Formula & Space group & Case & Functional & Remark & Result & experimental value \\
\hline
cleavage of chlorine from surface-bound MoOCl$_2$, with MoOCl and Cl both staying adsorbed, on Mo$_3$Si(110) terminated by silicon & - & - & rev-vdW-DF2 & the saddle is mainly another motion than the bond's breaking & length of the breaking Mo-Cl bond in the transition state 2.75 angstrom; ν$_{imag}$ of the transition state (magnitude, slab frozen) 45 cm⁻¹; Bader charge on the adsorbate in the transition state (net) -1.63 e; E$_{ZPE}$(TS) − E$_{ZPE}$(IS) -0.02 eV & - \\
gas-phase reaction P(nPr)Cl2 → PCl2 + nPr & - & - & a collision-limit estimate on CCSD(T)//PBE0-D3(BJ) & not checked against measurements & upper bound on log10(k∞/s⁻¹) at 200 °C -12.0; upper bound on log10(k∞/s⁻¹) at 300 °C -6.4; upper bound on log10(k∞/s⁻¹) at 400 °C -2.5 & - \\
gas-phase dissociation InH2(OEt) → InH2 + OEt & - & - & B2GP-PLYP-D3(BJ)//ωB97X-D3(BJ) & not checked against measurements; a structure keeps a stray imaginary mode & ΔE$_{diss}$(0 K) 3.39 eV & - \\
α-cristobalite SiO2(101) with 4.9 single silanols per nm² & - & band of the O-H stretch of weakly hydrogen-bonded OH bonded to Si (one mode per cell) at the reacting site before the step O-H* + Hf(NEtMe)4 → O-Hf(NEtMe)3* + HNEtMe, 1.6 nm² cell & PBEsol & not checked against measurements; rough, from few k-points & total in-plane IR intensity per cell (both components added) 540 km/mol & - \\
bare Ru(0001) surface & - & surface Ru atom (bonded to H and 9 Ru; level with the adsorbate-free surface's top heavy atom; one of 2 alike) beside reacted SiHCl3 (split into Cl2Si (on Ru), H (on Ru) and Cl (on Ru)), adsorbate coverage of 0.99 per nm² & RPBE ΔSCF on r2SCAN+rVV10 geometries & its lab check passed, but had no case like this; other products may be lower & Ru 3d5/2 binding energy (referenced to the Fermi level, calibrated to one measured line) 279.61 eV; ΔBE(Ru 3d5/2) vs. the substrate peak -0.39 eV & - \\
CCHCH$_2$CCCH$_2$CHC adsorbate on Ir(211) & - & - & rev-vdW-DF2 & - & Bader charge on the adsorbate (net) -0.90 e; ΔΦ$_{ads}$ at an area of 1.09 nm² per adsorbate -0.82 eV; highest-frequency harmonic mode of the adsorbate 3019 cm⁻¹ & - \\
CHCHCHCHC(ads) → CHCHCH(ads) + CHC(ads) on mixed-terminated (Al/Ni) NiAl(110) & - & - & harmonic transition-state theory on optB88-vdW//rev-vdW-DF2 & the same calculation in rev-vdW-DF2 missed its lab check on barriers & 200 °C forward rate constant, log10(k/s⁻¹) -0.6; 300 °C forward rate constant, log10(k/s⁻¹) 1.7; 400 °C forward rate constant, log10(k/s⁻¹) 3.4; log10 k$_b$ (s⁻¹ per site, unit coverages) at 300 °C 6.2 & - \\
InGaZnO$_4$ in the amorphous state & - & Zn atom (bonded to 4 O; 3.58 Å from the defect) at an O vacancy holding one H (charge -1; as H on metal; the missing O was bonded to 1 Ga and 2 Zn; nearest metals Zn at 1.9 Å, Ga at 2.0 Å, Zn at 2.1 Å, Ga at 2.6 Å and Zn at 2.9 Å) & HSE06 on r2SCAN geometries & such values missed their lab check; a learned potential made the glass; metals trap two of the electrons, and in HSE06 such forms are almost never as stable as charge +1; includes a lasting rearrangement of the glass & ⁶⁷Zn quadrupole coupling C_Q (eQV_zz/h) -19.8 MHz & - \\
diamond (carbon) & - & substitutional potassium, +1 charge state with 2 unpaired e⁻, excluding scattering by free carriers & PBEsol (partly with r2SCAN force constants) + T-matrix and Boltzmann transport & the same calculation in r2SCAN missed its lab check on dopants that give free carriers; leaves out scattering by the defect's spin or reorientation; from a small supercell, whose images affect the defect strongly; rough, as it relaxed to another structure than r2SCAN's; that move may be an artifact of one k-point; rough, as its distortion may be an artifact of one k-point & defect concentration at which κ$_{latt}$(300 K) is 10% below its defect-free value 1.2e+18 per cm³; defect concentration at which κ$_{latt}$(300 K) is 50% below its defect-free value 1.8e+19 per cm³ & - \\
gas-phase reaction WF(OH)5 → W(OH)5 + F & - & - & a collision-limit estimate on ωB97M(2)//PBE0-D3(BJ) & not checked against measurements & upper bound on log10(k∞/s⁻¹) at 200 °C -30.1; upper bound on log10(k∞/s⁻¹) at 300 °C -21.8; upper bound on log10(k∞/s⁻¹) at 400 °C -16.0 & - \\
In$_2$O$_3$ in the amorphous state & - & In atom (bonded to 6 O at 2.09 to 2.60 Å), pristine, quenched model 4 & r2SCAN & such values missed their lab check, which had only other elements; a learned potential made the glass & nuclear quadrupole interaction constant C_Q(¹¹⁵In) 164 MHz; EFG asymmetry parameter η 0.84 & - \\
zinc-blende SiGe & F-43m & Au migration by the interstitial mechanism, an ordered alloy, path: the lowest for long-range travel, charge +1 & PBEsol & not checked against measurements & diffusion barrier 0.29 eV & - \\
gas-phase dissociative ionization e⁻ + TiEtCl → TiCl + C2H5⁺ + 2 e⁻ & - & - & PBE0-D3(BJ)//ωB97X-D3(BJ) & not checked against measurements & thermodynamic threshold energy at 0 K 10.62 eV & - \\
amorphous In-Ga-Zn oxide (In:Ga:Zn = 1:3:6) & - & Ga atom (with a share of the trapped electrons; neighbours O at 1.87, 1.92 and 1.92 Å; nearest metal Zn at 2.56 Å; 1.68 Å from the defect) at an O vacancy (charge 0; the missing O was bonded to 1 In, 1 Ga and 2 Zn; nearest metals Ga at 1.7 Å, Zn at 1.7 Å, Zn at 1.9 Å, In at 2.8 Å and Ga at 3.5 Å) & r2SCAN ΔSCF & not checked against measurements; a learned potential made the glass & Ga 2p core-level binding energy shift relative to the Ga average in the defect-free film -0.35 eV & - \\
monoclinic-phase HfO$_2$($\bar{1}$11) without adsorbates & - & one impact of a neutral 25 eV Cl atom, incident along the normal, aimed at a point 0.1 Å from the highest Hf atom, on a line that passes 1.69 Å from O at the top and 0.10 Å from Hf 0.9 Å below the top, slab at 0 K & RPBE on r2SCAN geometries & not checked against measurements; one trajectory, not a mean; too near zero to tell its sign & E(relaxed slab) + E(departed species at rest) − E(initial slab) − E(free projectile) -0.05 eV & - \\
CF4 adsorbed on Cu(111) & - & - & rev-vdW-DF2 & - & ΔZPE of adsorption 0.02 eV; Bader charge on the adsorbate (net) -0.04 e; ΔΦ$_{ads}$ at an area of 0.9 nm² per adsorbate -0.08 eV; highest-frequency harmonic mode of the adsorbate 1190 cm⁻¹ & - \\
SrAl$_2$H$_2$ & P$\bar{3}$m1, #164 & relaxed using the r2SCAN functional & r2SCAN + Boltzmann transport with a constant relaxation time & this method missed its lab check on Hall coefficients for a constant mean free path; the mean Hall coefficient's sign depends on the scattering that is assumed & normal Hall coefficient at 295 K (low field along a, negative for n-type conduction) -56.1 ×10⁻¹⁰ m³/C; 295 K low-field ordinary Hall coefficient (B along c, electrons negative, holes positive) 126 ×10⁻¹⁰ m³/C; low-field ordinary Hall constant at 295 K, averaged over field directions (positive if hole-like) 4.74 ×10⁻¹⁰ m³/C & - \\
gas-phase silylation reaction SiCl$_4$ + SiH$_4$ → SiH$_3$SiCl$_3$ + HCl & - & - & transition-state theory with Eckart tunneling on ωB97M-V//ωB97X-D3(BJ) & not checked against measurements & log10 of the reaction efficiency k/k$_{coll}$ at 100 °C in the high-pressure limit -41.5; log10 of the reaction efficiency k/k$_{coll}$ at 200 °C in the high-pressure limit -33.4; log10 of the reaction efficiency k/k$_{coll}$ at 300 °C in the high-pressure limit -28.1; log10 of the reaction efficiency k/k$_{coll}$ at 400 °C in the high-pressure limit -24.3 & - \\
cerium-doped HfO$_2$ in the polar Pca2_1 phase, Ce on 6.25% of cation sites & - & (001) layer biaxially strained by -3%, one Hf$_{30}$Ce$_2$O$_{64}$ quasirandom cell, no configurational averaging & r2SCAN+rVV10 & - & mean Born effective charge on Ce atoms 5.51 e; mean Born effective charge on Hf atoms 5.24 e; mean Born effective charge on O atoms -2.63 e & - \\
wet-etch reaction in which aqueous F⁻ breaks the Si-Si bond of silicon modeled as a SiH$_2$(OH)-SiF$_3$ cluster & - & extra explicit waters: 3, etchant: 1 M, mechanism: associative & ωB97M-V/SMD//B3LYP-D4 & this method missed its lab check & Gibbs energy of the fourth transition state relative to the separated reactants (Si-O forms and H transfer, 25 °C) 3.4 kJ/mol; G(product complex) − G(separated reactants) at 25 °C -76.3 kJ mol⁻¹ & - \\
platinum monosilicide (PtSi) & Pnma, #62 & (110) facet, outer planes as cut: Si/Si/Pt2/Si at depths of 0.0/0.4/1.0/1.5 Å, axes: 5.7 × 3.6 × 6.0 Å & optB88-vdW//rev-vdW-DF2 & not checked against measurements & electron work function 4.9 eV & PtSi (Pnma): work function = 5.4 eV (300 K) \\
2H-tungsten(IV) sulfide & P6$_3$/mmc, #194 & gold dopant on a tungsten site & r2SCAN+rVV10 & - & d$_{min}$(Au–S), q = +1 2.35 angstrom; Au dopant offset from the lattice site at q = +1 0.49 angstrom; d$_{min}$(Au–S), q = -1 2.37 angstrom; Au dopant offset from the lattice site at q = -1 0.62 angstrom & - \\
gas-phase reaction InMe3(CO) → InMe3 + CO & - & - & ωB97M(2)//PBE0-D3(BJ) & this method missed its lab check & BDE at 298 K 16.9 kJ mol⁻¹ & - \\
PH$_3$ on bare wurtzite-structured ZnO(10$\bar{1}$0) & - & associative (non-dissociative) adsorption at 0.75 nm⁻² & r2SCAN+rVV10 & - & shortest interfacial P-Zn bond, adsorbate P to substrate Zn 2.38 angstrom; largest adsorption-induced change in P-H bond length -0.015 angstrom & - \\
gas-phase ion-pair formation e⁻ + Me2SO2 → CH3SO2CH2⁺ (rearranged) + H⁻ + e⁻ & - & parent molecule: dimethyl sulfone & r2SCAN-D4//ωB97X-D3(BJ) & not checked against measurements & thermodynamic threshold energy at 0 K 11.15 eV & - \\
rutile germanium(IV) oxide & P4$_2$/mnm, #136 & oxygen monovacancy, charge +2, atom: Ge with 5 O at 1.77 to 1.87 Å, 2.1 Å from the defect & r2SCAN & - & ground-state q$_{Bader}$(Ge) 2.51 e; change in Ge Bader charge relative to the perfect crystal -0.07 e & - \\
hydroxylated h-La$_2$O$_3$(0001) (rearranged, surface OH) after OH → Cl substitution at 7.5 nm⁻² & - & removal of one surface atom as LaCl3(g), simulation cell with a 1.20 nm² cross-section parallel to the surface & r2SCAN+rVV10 & not checked against measurements; a rebuilt layer, which a real surface needn't reach; an upper bound & ΔE$_{removal}$ at the most favorable site found, with any ligands drawn from the surface 5.68 eV & - \\
bare W(110) & - & reaction Ru(EtCp)2 → Ru(EtCp)* + EtCp* (Ru(EtCp)2 = bis(ethylcyclopentadienyl)ruthenium) at a full inhibitor layer of pyridine (bound by pyridine → C5H4N* + ½ H2; 4.7 per nm²), 1.48 nm² cell, gas at 10 Pa & transition-state theory on optB88-vdW//r2SCAN+rVV10 & not checked against measurements; from a constrained structure, not a true saddle; the inhibitors move aside, over an unknown barrier; with estimated vibrations & log10 k$_{fwd}$ (k$_{fwd}$ in s⁻¹, adsorbed reactant) at 250 °C -62.7 & - \\
D513 Cu2Al3(11-20) with one adsorbed O atom per cell & - & surface unit cell of area 142 Å² & PBEsol + Boltzmann transport & the same calculation in r2SCAN missed its lab check on pure metals; a wider cell would probably scatter more & fraction of drift momentum lost in surface scattering, 1 - p (0 if specular) 0.431; resistivity increase due to surface scattering times film thickness, per surface, for thick films, averaged over the direction of current flow 11.59 μΩ cm nm; resistivity size-effect coefficient per surface, Δρ × t, thick-film limit, transport along [0001] 15.34 μΩ cm nm; resistivity size-effect coefficient per surface, Δρ × t, thick-film limit, transport along [1$\bar{1}$00] 7.80 μΩ cm nm; σ$_{diff}$ per defect 21.9 Å²; ρt (defective) − ρt (clean), scaled to an areal defect density of 1 nm⁻² 5.89 μΩ cm nm & - \\
yttrium-doped wurtzite GaN (33.3% of cation sites) & - & (0001) epitaxial film, biaxial strain of +1%, alloy modelled by one Ga$_{32}$Y$_{16}$N$_{48}$ SQS, spatially uniform P reversal passing through hexagonal BN-like layers & r2SCAN+rVV10 & not checked against measurements & energy barrier for polarization reversal 288.8 meV per formula unit; energy of the switched state referenced to the as-built state, dopants staying on the same sites -0.2 meV per formula unit & - \\
monoclinic (P21/c) Hf0.5Zr0.5O2 with Gd on 12.5% of the cation sites and compensating vacancies on 3.12% of the O sites & - & clamped to the polar phase's (001) plane at -2% biaxial strain, in its own lowest orientation, one quasi-random Hf14Zr14Gd4O62 cell & r2SCAN & not checked against measurements & minimum pseudocubic lattice parameter 4.996 angstrom; b$_{pc}$ (a$_{pc}$ ≤ b$_{pc}$ ≤ c$_{pc}$) 5.179 angstrom; maximum pseudocubic lattice parameter 5.425 angstrom & - \\
amorphous oxide with a metal composition of In:Ga:Zn = 2:1:3 & - & In atom (bonded to 6 O at 2.15 to 2.31 Å), pristine, quenched model 1 & HSE06 on r2SCAN geometries & such values missed their lab check, which had only other elements; a learned potential made the glass; the sign means little, as η is near 1 & nuclear quadrupole interaction constant C_Q(¹¹⁵In) -109 MHz & - \\